{"formula": "Al₅Mo", "sg": "R-3c", "case": "at the r2SCAN equilibrium geometry", "xc": "r²SCAN + spin-orbit coupling", "ρ₀λ product along a (constant mean free path approximation) [×10⁻¹⁶ Ω m²]": 22.3, "ρ₀λ product along c (constant mean free path approximation) [×10⁻¹⁶ Ω m²]": 19.7, "constant-mean-free-path ρλ (harmonic mean over the three principal axes) [×10⁻¹⁶ Ω m²]": 21.4}
{"formula": "B2 ScRu", "sg": "Pm-3m", "xc": "TASK", "remark": "not checked against measurements", "ρ₀λ product (constant mean free path approximation) [×10⁻¹⁶ Ω m²]": 6.56}
{"formula": "PbNbS₂", "sg": "P6₃/mmc", "case": "at the r2SCAN equilibrium geometry", "xc": "hybrid DFT (HSE06)", "ρ₀λ product along a (constant mean free path approximation) [×10⁻¹⁶ Ω m²]": 17.9, "ρ₀λ product along c (constant mean free path approximation) [×10⁻¹⁶ Ω m²]": 53.2, "constant-mean-free-path ρλ (harmonic mean over the three principal axes) [×10⁻¹⁶ Ω m²]": 22.9}
{"formula": "C15 TaV2", "sg": "Fd-3m", "case": "r2SCAN structure", "xc": "hybrid DFT (HSE06)", "ρ₀λ product (constant mean free path approximation) [×10⁻¹⁶ Ω m²]": 10.7}
{"formula": "NaCl-type ZrAs", "case": "at the r2SCAN equilibrium geometry", "xc": "r²SCAN + spin-orbit coupling", "remark": "the lattice has imaginary phonons at 295 K in one or more functionals", "ρ₀λ product (constant mean free path approximation) [×10⁻¹⁶ Ω m²]": 10.3}
{"formula": "LiLaGe2", "sg": "Pnma", "case": "r2SCAN structure, axes b < a < c", "xc": "DFT (PBEsol)", "ρ₀λ product along a (constant mean free path approximation) [×10⁻¹⁶ Ω m²]": 51.1, "ρ₀λ product along b (constant mean free path approximation) [×10⁻¹⁶ Ω m²]": 24.4, "ρ₀λ product along c (constant mean free path approximation) [×10⁻¹⁶ Ω m²]": 58.3, "constant-mean-free-path ρλ (harmonic mean over the three principal axes) [×10⁻¹⁶ Ω m²]": 38.6}
{"formula": "Pt₃Bi₂S₂", "sg": "I2₁3", "case": "at the r2SCAN equilibrium geometry", "xc": "LAK", "ρ₀λ product (constant mean free path approximation) [×10⁻¹⁶ Ω m²]": 36.1}
{"formula": "MgAuGa", "sg": "P-62m", "case": "r2SCAN structure", "xc": "DFT (r2SCAN)", "ρ₀λ product along a (constant mean free path approximation) [×10⁻¹⁶ Ω m²]": 15.6, "ρ₀λ product along c (constant mean free path approximation) [×10⁻¹⁶ Ω m²]": 12.0, "constant-mean-free-path ρλ (harmonic mean over the three principal axes) [×10⁻¹⁶ Ω m²]": 14.2}
{"formula": "HfTe₃", "sg": "P2₁/m", "case": "r2SCAN-optimized geometry with lattice parameters b < a < c", "xc": "DFT (r2SCAN)", "remark": "without dispersion, so weakly bound layers or chains may lie too far apart", "constant-mean-free-path ρλ (harmonic mean over the three principal axes) [×10⁻¹⁶ Ω m²]": 32.9}
{"formula": "Au4Al", "sg": "P213", "case": "r2SCAN structure", "xc": "r²SCAN + spin-orbit coupling", "ρ₀λ product (constant mean free path approximation) [×10⁻¹⁶ Ω m²]": 22.7}
{"formula": "L10 PdZn", "xc": "r²SCAN + spin-orbit coupling", "remark": "not checked against measurements", "ρ₀λ product along a (constant mean free path approximation) [×10⁻¹⁶ Ω m²]": 14.7, "ρ₀λ product along c (constant mean free path approximation) [×10⁻¹⁶ Ω m²]": 7.29, "orientation-averaged ρ₀λ figure of merit in the constant-mean-free-path approximation [×10⁻¹⁶ Ω m²]": 11.0}
{"formula": "Sr₂N", "sg": "R-3m", "case": "at the r2SCAN equilibrium geometry", "xc": "DFT (PBEsol)", "remark": "without dispersion, so weakly bound layers or chains may lie too far apart", "ρ₀λ product along a (constant mean free path approximation) [×10⁻¹⁶ Ω m²]": 26.2, "ρ₀λ product along c (constant mean free path approximation) [×10⁻¹⁶ Ω m²]": 210, "constant-mean-free-path ρλ (harmonic mean over the three principal axes) [×10⁻¹⁶ Ω m²]": 36.9}